According to hybrid DFT (HSE06), AlSc6Mg5 in #65 has a density of states within about 0.4 eV of the Fermi energy of 0.702 states/eV per atom.

According to DFT-LDA, GaFe6Si in #123 has a density of states within about 0.4 eV of the Fermi energy of 0.996 states/eV per atom, a spin polarization near EF of -2.76 % and a maximum spin magnetic moment on a single atom of 2.508 Bohr magnetons.

According to DFT (PBEsol), substitutional Pb on the As site (5-fold site) in LaAs5 in #11 (1 of 30 replaced) has a density of states within about 0.4 eV of the Fermi energy of 0.239 states/eV per atom.

According to DFT-LDA, Ag substituting for Zn (site 1 of 3) in Ca2Zn3Al in Cm (16.7% Ag) has a density of states within about 0.4 eV of the Fermi energy of 0.513 states/eV per atom.

At the HSE06+D3(BJ) level, Pt2TiTa2Se10 in #8 shows a density of states within about 0.4 eV of the Fermi energy of 0.224 states/eV per atom.

According to vdW-DF3-opt1, substitutional Au on the Pt site (site 2 of 2) in Pd7Pt4Rh in #164 (with 25% gold) has a density of states within about 0.4 eV of the Fermi energy of 1.555 states/eV per atom.

According to DFT-LDA, SnGePbSi5 in #8 has a density of states within about 0.4 eV of the Fermi energy of 0.098 states/eV per atom.

According to hybrid DFT (HSE06), Al3MnBa in #221 has a density of states within about 0.4 eV of the Fermi energy of 0.273 states/eV per atom, an isotropic shear modulus μ (Hill approximation) of 55.99 GPa, a Hill Young's modulus EH of 134.9 GPa, a c11 of 207.8 GPa, a c12 of 10.20 GPa and a c44 of 37.54 GPa.

At the r²SCAN+SOC level, a neutral vacancy on the Ir sublattice in Zn4Ir2Ca in #139 (28 atoms per supercell) shows a density of states within about 0.4 eV of the Fermi energy of 0.495 states/eV per atom.

At the hybrid DFT (HSE06) level, GaNiIrMg in #216 shows a density of states within about 0.4 eV of the Fermi energy of 0.317 states/eV per atom.

At the DFT (PBEsol) level, substitutional Co on the vanadium site in VZrN2 in #141 (1 of 8 replaced) (remark: not the ground state; doubtful) shows a density of states within about 0.4 eV of the Fermi energy of 0.586 states/eV per atom, a spin polarization near EF of -10.08 %, a total spin moment ms of the cell of 1.961 Bohr magnetons and a maximum spin magnetic moment on a single atom of 1.943 Bohr magnetons.

At the hybrid DFT (HSE06) level, P substituting for N (site 2 of 2) in Nb7C3N4 in P-6m2 (8.33% P) shows a density of states within about 0.4 eV of the Fermi energy of 0.364 states/eV per atom.

At the hybrid DFT (HSE06) level, neutral antisite Y on the Ir sublattice in Ir4YSr in #216 (24 atoms per supercell) shows a density of states within about 0.4 eV of the Fermi energy of 0.508 states/eV per atom.

According to DFT (PBEsol), IrLaGe in #194 has a density of states within about 0.4 eV of the Fermi energy of 0.799 states/eV per atom.

At the DFT (r2SCAN) level, substitutional Al on the Sn site in SnPt2Si2 in #194 (1 of 8 replaced) shows a density of states within about 0.4 eV of the Fermi energy of 0.278 states/eV per atom.

According to hybrid DFT (HSE06), Zn3Ir2Ti3 in #189 has a density of states within about 0.4 eV of the Fermi energy of 0.482 states/eV per atom.